According to DFT (LDA), Ge2 Si1 Zr3 in C2/c, no. 15 (remark: doubtful: it includes the strain energy of another functional's geometry) has an energy of mixing from ZrSi and ZrGe in the Cmcm structure of 7.351 meV/atom.